| formula | symmetry | theory | mass per unit volume [g/cm3] | atomization energy per atom [eV atom⁻¹] | total density of states (TDOS) at EF [per eV per atom] |
|---|---|---|---|---|---|
| C15 YIr2 | Fd-3m | PBE | 14.44 | 7.09 | 0.56 |
| Y2ON | P4/mmm | r2SCAN | 6.09 | 6.53 | 0.23 |